Task: estimate the r²SCAN+U result for wolframite NiWO<sub>4</sub>.
Answer: formation energy from the elements -1.94 eV atom⁻¹
Experiment gives it a formation enthalpy of -1128.4 kJ/mol (298 K).

Q: What does r2SCAN give for BaSrMg<sub>4</sub>N<sub>4</sub> (space group P-3m1)?
A: The shear modulus G is 69 GPa and the Young's modulus of elasticity is 168 GPa.

Task: estimate the r²SCAN+rVV10 result for LiBeSb (space group F-43m).
Answer: shear modulus G 56 GPa and Young's modulus of elasticity 128 GPa

Q: What does r²SCAN+rVV10 give for the (113) surface of Cs3NaCd4Te6 (space group F222)?
A: The surface energy γ is 0.31 J/m^2.

Task: estimate the r²SCAN+rVV10 result for the (13-3) surface of HgV2O6 (space group P-1).
Answer: surface energy γ 0.64 J/m^2

Q: What does r2SCAN give for Sr<sub>4</sub>As<sub>2</sub>Se (space group I-42d)?
A: The volume is 30.1 Å^3/atom.

Q: What does HSE06 give for triclinic RbGaSi2S6 (space group No. 1)?
A: The calculated minimum direct band gap is 4.42 eV.

Task: estimate the r2SCAN result for SrTaF<sub>7</sub> (space group P2<sub>1</sub>/m).
Answer: formation energy from the elements -3.83 eV atom⁻¹

Q: What does r2SCAN give for Nb<sub>2</sub>O<sub>5</sub> (space group Pmmn)?
A: The calculated density is 4.49 g/cm3, the energy relative to competing phases is 9 meV/atom and the E<sub>coh</sub> is 6.75 eV atom⁻¹.
When Nb2O5 (phase not stated) is measured, the density is 4.6 g/cm³ (given as specific gravity) and the cohesive energy is 6.79 eV per atom.

Task: estimate the r2SCAN result for SrSc<sub>5</sub>Ru<sub>4</sub> (space group P4/nmm).
Answer: surface energy of the most stable facet and termination 0.35 J/m^2 and WF of the most easily formed facet in its most stable termination 2.48 eV

Q: What does HSEsol give for Ba<sub>16</sub>Ag<sub>16</sub>Sb<sub>15</sub>P (space group Amm2) (treated as non-magnetic)?
A: The formation energy from the elements is -0.92 eV atom⁻¹.

Task: estimate the r²SCAN, against HSE06's band edges result for a C substitutional on N in Ba<sub>3</sub>MoN<sub>4</sub> (space group Pbca).
Answer: donor transition level below the conduction band minimum 1.25 eV, deepest defect energy level (above the VBM or below the CBM, whichever is closer) 1.25 eV and dopant acceptor level above the VBM 1.55 eV

Q: What does RPBE give for the Na<sub>2</sub>P(0001) surface (space group P-6m2) (slab: large)?
A: The adsorption energy of atomic hydrogen at the GGA-RPBE level is -0.04 eV, the adsorption energy of OH calculated with the RPBE functional is -0.61 eV and the difference in adsorption energy (H minus OH) calculated with the RPBE functional is 0.56 eV.

Task: estimate the r2SCAN result for HfZrO<sub>4</sub> (space group I-4m2).
Answer: magnetization M 0.00 μB/atom

Task: estimate the HSE06 result for Zn<sub>5</sub>SbO<sub>7</sub>F (space group Cm).
Answer: magnetization M 0.00 μB/atom

Task: estimate the r2SCAN result for NaAg<sub>3</sub>Ge<sub>2</sub>O<sub>6</sub> (space group P1).
Answer: volume 14.5 Å^3/atom

Task: estimate the r²SCAN+U result for NaCa<sub>2</sub>Mn<sub>2</sub>(AsO<sub>4</sub>)<sub>3</sub> (space group I4<sub>1</sub>/acd) (remark: the magnetic order is undecided).
Answer: magnetization M 0.00 μB/atom

Task: estimate the r²SCAN+rVV10 result for V2SiS4 (space group Pnma).
Answer: maximum local magnetic moment 2.35 Bohr magnetons, μ_0M_s 0.00 T and energetic preference for ferromagnetism over the lowest-lying alternative ordering -40 meV per magnetic atom

Task: estimate the r2SCAN result for Nb<sub>2</sub>O<sub>3</sub> (space group R-3).
Answer: shear modulus G 71 GPa and Young's modulus of elasticity 184 GPa

Task: estimate the r2SCAN result for the (001) surface of Pt7Al (space group P4/mbm).
Answer: surface energy γ 1.96 J/m^2

Task: estimate the r²SCAN+rVV10 result for Y8HfN8F2 (space group R3m).
Answer: volume 14.0 Å^3/atom

Task: estimate the r2SCAN result for LaPd<sub>3</sub>Pt<sub>2</sub> (space group P6/mmm).
Answer: volume 18.6 Å^3/atom

Q: What does r2SCAN give for ScTiCN (space group P4/mmm)?
A: The formation energy from the elements is -1.48 eV atom⁻¹.

Task: estimate the r²SCAN+rVV10 result for ZnAs<sub>2</sub>O<sub>4</sub> (space group P2<sub>1</sub>/c).
Answer: shear modulus G 22 GPa and Young's modulus of elasticity 56 GPa